Simulation summary

Mo on C's site in 3C-SiC (space group F-43m) (charge +2, Mo relaxed off the site) was studied in HSE06 (remark: from a small supercell, whose images affect the defect strongly), where its interatomic distance from Mo to each of its 3 nearest Si among the neighbours of Mo and of its original site equals 2.25 angstrom, its longitudinal force constant between Mo and each of the 3 nearest Si atoms neighboring it or its starting site equals 18.3 eV/Å², its interatomic distance from Mo to each of its 3 nearest C among the neighbours of Mo and of its original site equals 2.34 angstrom, its longitudinal force constant between Mo and each of the 3 nearest C atoms neighboring it or its starting site equals 5.7 eV/Å², its 4th shortest Mo···Si contact distance among Si atoms adjacent to Mo or to its initial position equals 2.71 angstrom and its Mo–Si bond-stretching force constant (4th closest Si atom among the neighbours of Mo and of its original site) equals 4.1 eV/Å².